[DFT (LDA)] black As, 2D slab, thickness of 3 layers: mean density of states in a window of roughly ±0.2 eV centred on EF = 0.058 states/eV per atom
[DFT-PBE] CdI2-type PdTe2: mean density of states in a window of roughly ±0.2 eV centred on EF = 0.465 states/eV per atom, average vF = 7.070 10⁵ m/s
[DFT-PBE] C3Hf2Zr (10-10) surface (P-3m1, trigonal), 11.3 Å thick: mean density of states in a window of roughly ±0.2 eV centred on EF = 0.490 states/eV per atom
[WC] NbSiAs, (100) film, about 10 Å thick, with Ga for the outermost As: mean density of states in a window of roughly ±0.2 eV centred on EF = 0.769 states/eV per atom
[DFT-PBE] CoHfNiSi2 (I-4m2, tetragonal): mean density of states in a window of roughly ±0.2 eV centred on EF = 0.637 states/eV per atom, spin polarization near the Fermi level = 3.80 %, largest local magnetic moment (spin contribution) = 0.471 μ_B
[DFT-PBEsol] body-centered cubic Ta (110) surface, 7.0 Å thick: mean density of states in a window of roughly ±0.2 eV centred on EF = 1.269 states/eV per atom
[DFT-PBE] Au (Fm-3m), (111) surface, 7.1 Å film: mean density of states in a window of roughly ±0.2 eV centred on EF = 0.311 states/eV per atom
[DFT-PBEsol] CrN5Ti2Zr2 (010) surface (Immm, orthorhombic), 8.7 Å thick: mean density of states in a window of roughly ±0.2 eV centred on EF = 0.375 states/eV per atom, spin polarization near the Fermi level = -15.14 %, largest local magnetic moment (spin contribution) = 2.633 μ_B
[PBEsol+SOC] ordered TiGa0.5Al0.5 (110) surface (Pmmm, orthorhombic), 9.2 Å thick: mean density of states in a window of roughly ±0.2 eV centred on EF = 1.102 states/eV per atom
[DFT-PBE] ordered Ta0.5Nb0.5W (C2/c, monoclinic): mean density of states in a window of roughly ±0.2 eV centred on EF = 0.750 states/eV per atom
[PBE+D3(BJ)] GeSi2Sn3 (Imm2, orthorhombic) (remark: doubtful): mean density of states in a window of roughly ±0.2 eV centred on EF = 0.065 states/eV per atom
[DFT-PBE] KTl2Bi (Fm-3m), (110) surface, 8.6 Å film: mean density of states in a window of roughly ±0.2 eV centred on EF = 0.371 states/eV per atom
[PBE+D3(BJ)] NbSeTe (P6_3mc, hexagonal), 2D slab, thickness of 3 layers: mean density of states in a window of roughly ±0.2 eV centred on EF = 1.019 states/eV per atom
[rev-vdW-DF2] C3HfNbTa (Imm2, orthorhombic): mean density of states in a window of roughly ±0.2 eV centred on EF = 0.290 states/eV per atom
[DFT-r2SCAN] Heusler Au2InSc (110) surface, 7.1 Å thick (remark: doubtful): mean density of states in a window of roughly ±0.2 eV centred on EF = 0.608 states/eV per atom
[DFT-PBEsol] Ti2Pt2AlAs (Pmn21), (100) surface, 5.8 Å film (remark: doubtful: the cells may differ in a second way, such as a distortion that only some of them made, so their differences needn't come from the stated change): mean density of states in a window of roughly ±0.2 eV centred on EF = 0.838 states/eV per atom
[r2SCAN+rVV10] dhcp Pd (10-10) surface (P6_3/mmc, hexagonal), 9.5 Å thick: mean density of states in a window of roughly ±0.2 eV centred on EF = 2.036 states/eV per atom
[PBE+D3] MgAg2, (001) film, about 10 Å thick ({0001} on the underlying hexagonal axes), with Hg for the outermost Ag (remark: doubtful: the cells may differ in a second way, such as a distortion that only some of them made, so their differences needn't come from the stated change): mean density of states in a window of roughly ±0.2 eV centred on EF = 0.344 states/eV per atom
[DFT (LDA)] FeNi (C2/m, monoclinic): mean density of states in a window of roughly ±0.2 eV centred on EF = 0.901 states/eV per atom, average vF = 2.791 10⁵ m/s, spin polarization near the Fermi level = -64.33 %, largest local magnetic moment (spin contribution) = 2.652 μ_B; vs experiment: Fe0.5Ni0.5 (alloy, Fm-3m): ordered moment = 2.6 μB (for Fe, neutron diffraction and magnetometry)
[DFT-PBEsol] Co, (001) slab, around 14 angstroms thick, outermost cobalt swapped out for rhodium: mean density of states in a window of roughly ±0.2 eV centred on EF = 1.428 states/eV per atom, spin polarization near the Fermi level = -36.32 %, largest local magnetic moment (spin contribution) = 1.692 μ_B
[DFT-PBE] Ga2Pt2Y (100) surface (I4/mmm, tetragonal), 8.3 Å thick: mean density of states in a window of roughly ±0.2 eV centred on EF = 0.540 states/eV per atom
[r2SCAN+D3(BJ)-ATM] MoReS4 (C2/m, monoclinic), 2D slab, thickness of 5 layers: mean density of states in a window of roughly ±0.2 eV centred on EF = 0.432 states/eV per atom
[DFT (LDA)] AgAu2 (Immm, orthorhombic): mean density of states in a window of roughly ±0.2 eV centred on EF = 0.262 states/eV per atom, average vF = 12.12 10⁵ m/s
[vdW-DF-cx] Si2TaTi (P-6m2, hexagonal): mean density of states in a window of roughly ±0.2 eV centred on EF = 0.414 states/eV per atom, average vF = 6.641 10⁵ m/s